First-principles data

[PBE+D3] orthorhombic ordered Ge0.5Si0.5O2 (Cmmm, no. 65), +0.8% strain applied along the [100] axis: hole effective mass (harmonic mean over directions) = 1.377 m0, strain energy = 0.789 meV atom⁻¹, uniaxial normal stress (compression negative) = 3.537 GPa
[rev-vdW-DF2] hexagonal AlBN2 (P-6m2, no. 187): hole effective mass (harmonic mean over directions) = 1.754 m0
[PBE] trigonal ordered GaP0.25As0.75 (P3m1, no. 156): hole effective mass (harmonic mean over directions) = 0.086 m0
[PBEsol] trigonal Ba3SnNb2O9 (P-3m1, no. 164): hole effective mass (harmonic mean over directions) = 0.493 m0
[PBEsol] orthorhombic ordered Ge0.25Si0.75O2 (Cmmm, no. 65), +1.6% (001) biaxial strain, out-of-plane dimension fixed: hole effective mass (harmonic mean over directions) = 1.295 m0, strain energy = 6.588 meV atom⁻¹, direction-averaged in-plane stress σip (positive for tension) = 8.238 GPa
[PBEsol] rhombohedral InFe3O6 (R3, no. 146): hole effective mass (harmonic mean over directions) = 1.846 m0, largest local magnetic moment (spin contribution) = 3.749 μB
[PBE] tetragonal TlInClBr (P4mm, no. 99): hole effective mass (harmonic mean over directions) = 0.442 m0
[PBEsol] rhombohedral Ag3PS3 (R3c, no. 161): hole effective mass (harmonic mean over directions) = 0.516 m0
[PBEsol+D3] ordered InSe0.5S0.5, 2D slab, uniaxial ΔL/L0 = +2% along the in-plane direction orthogonal to a shortest lattice vector (remark: doubtful): hole effective mass (harmonic mean over directions) = 2.847 m0
[PBEsol+U] tetragonal ordered Ba0.5Ca0.5TiO3 (P4mm, no. 99) (remark: doubtful): hole effective mass (harmonic mean over directions) = 1.373 m0
[PBEsol] trigonal LaYO3 (P-3m1, no. 164), (0001) plane strained biaxially by -3% (remark: doubtful): hole effective mass (harmonic mean over directions) = 6.830 m0
[r²SCAN] cubic NaLaSn2O6 (Fm-3m, no. 225) (remark: doubtful): hole effective mass (harmonic mean over directions) = 1.195 m0
[r2SCAN+D3(BJ)] tetragonal CaFCl (P4/nmm, no. 129), (001) plane strained biaxially by +0.75% (remark: doubtful): hole effective mass (harmonic mean over directions) = 1.828 m0
[PBEsol+U] Y2SrTiO6 (R32) (remark: doubtful): hole effective mass (harmonic mean over directions) = 2.060 m0
[LAK] cubic La2ScInO6 (Fm-3m, no. 225) (remark: doubtful): hole effective mass (harmonic mean over directions) = 0.854 m0
[r2SCAN+D3(BJ)-ATM] Zn5S3Se2 (R3m), at 2 GPa: hole effective mass (harmonic mean over directions) = 0.391 m0